Computed values

Crystal  Space group  System  Theory  Remark  Result
single-atom Mo on a suspended graphene sheet with a 4O-substituted divacancy rim  -  in its adsorbed configuration  r2SCAN+rVV10  this method missed its lab check  out-of-plane distance from the centre plane of the sheet 0.39 Å
amorphous In-Ga-Zn oxide (In:Ga:Zn = 2:1:1)  -  In atom (with a share of the trapped electrons; neighbours O at 2.09, 2.26 and 2.32 Å; nearest metal Zn at 2.60 Å; 3.84 Å from the defect) at interstitial H (charge -1; as a hydroxyl; nearest metals Ga at 2.4 Å, Zn at 2.5 Å, In at 2.6 Å, Zn at 2.7 Å and Ga at 3.1 Å)  HSE06 on r2SCAN geometries  such values missed their lab check, which had only other elements; a learned potential made the glass; metals trap two of the electrons, and in HSE06 such forms are almost never as stable as charge +1; includes a lasting rearrangement of the glass  indium-115 quadrupolar coupling C_Q -469 MHz; η (EFG) 0.15
Ag-for-Ta substitution in amorphous Ta4N5  -  avg. over sites  r2SCAN  not checked against measurements; a learned potential made the glass; some hops differ from the host atom's; only 1 site gave a value; sites were chosen for an easy hop of the host's atom  activation energy offset from tantalum self-diffusion by vacancy hopping (migration energy difference minus vacancy binding energy) 0.63 eV
amorphous indium-zinc oxide (2:1 In:Zn)  -  In atom (bonded to 5 O; 2.54 Å from the defect) at an O vacancy holding two H (charge +2; as one H on metal and a hydroxyl; the missing O was bonded to 4 In; nearest metals In at 2.1 Å, In at 2.2 Å, In at 2.7 Å, In at 3.1 Å and In at 3.5 Å)  LAK on r2SCAN geometries  such values missed their lab check, which had only other elements; a learned potential made the glass  indium-115 quadrupolar coupling C_Q -350 MHz
aqueous-phase ligand substitution [Mg(H2O)6]²⁺ + C5H7O2⁻ → [Mg(C5H7O2)(H2O)4]⁺ + 2 H2O  -  ligand, in any protonation state: acetylacetonate  r2SCAN-D4/SMD//B3LYP-D4 with 12 explicit outer waters  the same calculation in ωB97M-V/SMD missed its lab check; the method's mean absolute error on like measurements is 1.9 log units  log₁₀ K_bind (25 °C) 8.8
CuAu-I ordered InGaAs2  #115  platinum atom occupying a gallium lattice site (PtGa), N↑ − N↓ equivalent to 0 μB at q = +1 and 1 μB at q = 0  HSE06  the spin is unsure; from an extrapolated curve; such barriers missed their lab check, and real ones can be far lower  classical electron-capture energy barrier from the crossing of the configuration-coordinate curves, initial charge +1 0.37 eV
reaction H2O + SnH3(GeH3) → GeH3(OH) + SnH4 in aqueous solution  -  1 M undissociated species in pure water, implicit solvent only  LC-ωPBE-D3(BJ)/SMD//B3LYP-D4  checked against only a few measurements  reaction Gibbs energy Δ_rG at 25 °C 19.4 kJ/mol
antipolar orthorhombic (Pbca) ZrO2 with La on 12.5% of the cation sites and Nb on 12.5% of the cation sites  -  stress-free, one quasi-random Zr24La4Nb4O64 cell  r2SCAN+rVV10  not checked against measurements  smallest pseudocubic lattice constant 5.096 Å; median of the three pseudocubic lattice parameters 5.145 Å; longest edge of the pseudocubic cell 5.296 Å
[Hg(H2O)6]²⁺ + NO3⁻ = [Hg(NO3)(H2O)5]⁺ + H2O (aqueous)  -  ligand, in any protonation state: nitrate  r2SCAN-D4/SMD//B3LYP-D4 with no outer waters  the same calculation in ωB97M-V/SMD missed its lab check; the method's mean absolute error on like measurements is 8.8 log units  log₁₀ K_bind (25 °C) 2.0
amorphous In-Ga-Zn-O (In:Ga:Zn = 5:1:6)  -  O atom (bonded to 2 In and 2 Zn; 3.64 Å from the defect) (the lower in coupling of 2 such) at an O vacancy holding one H (charge -1; as H on metal; the missing O was bonded to 1 In, 1 Ga and 1 Zn; nearest metals In at 1.7 Å, In at 2.0 Å, In at 2.3 Å, Zn at 2.3 Å and Zn at 3.7 Å)  LAK on r2SCAN geometries  such values missed their lab check; a learned potential made the glass; the structure isn't a minimum in HSE06; metals trap two of the electrons, and in HSE06 such forms are almost never as stable as charge +1  electric quadrupole coupling constant C_Q of the O-17 nucleus -3.16 MHz
amorphous InGaZnO4  -  O atom (bonded to 1 In and 2 Ga at 1.86 to 2.15 Å), defect-free, quenched sample 3  LAK on r2SCAN geometries  such values missed their lab check; a learned potential made the glass; the sign means little, as η is near 1  electric quadrupole coupling constant C_Q of the O-17 nucleus -3.82 MHz
OH-terminated amorphous Al2O3 (7.2 OH nm⁻²)  -  band of the bend of OH bonded to two Al (the highest in wavenumber of 6 such; one mode per cell), computational cell 1.1 nm² in area  PBEsol  not checked against measurements; one small patch, and a learned potential made the glass; rough, from few k-points  sum of the two in-plane components of the infrared intensity per cell 64 km/mol
Mo(PF2)(PF3)3 adsorbed on Mo(110)  -  -  optB88-vdW//rev-vdW-DF2  the same calculation in rev-vdW-DF2 missed its lab check  formation energy relative to Mo(s), HF(g), PH3(g) and H2(g) -10.31 eV
m-phase HfO2 with P21/c symmetry  -  polar-phase (001) in-plane lattice, ε_∥ = -2%, this phase in its lowest-energy epitaxial orientation  PBEsol  not checked against measurements  computed bandgap energy 3.99 eV
amorphous In-Ga-Zn-O (In:Ga:Zn = 1:3:2)  -  H atom (neighbours Zn at 1.64 Å (which has 3 O), Zn at 1.71 Å (2 O); nearest O at 2.62 and 2.63 Å) at an O vacancy holding one H (charge -1; as H on metal; the missing O was bonded to 1 In, 1 Ga and 1 Zn; nearest metals Zn at 1.5 Å, Ga at 1.6 Å, In at 2.4 Å, Ga at 3.1 Å and Zn at 3.3 Å)  r2SCAN  such values missed their lab check, which had only other elements; a learned potential made the glass; the structure isn't a minimum in HSE06; metals trap two of the electrons, and in HSE06 such forms are almost never as stable as charge +1  C_Q (e²qQ/h) of ²H 0.088 MHz; η (EFG) 0.06
fully lithiated graphite (LiC6)  -  -  HSE06  not checked against measurements  (ρ₀λ)_a, constant mean free path 9.54 ×10⁻¹⁶ Ω m²; resistivity–mean free path product for transport along c, constant-λ approximation 39.2 ×10⁻¹⁶ Ω m²; orientation-averaged ρ₀λ figure of merit in the constant-mean-free-path approximation 12.8 ×10⁻¹⁶ Ω m²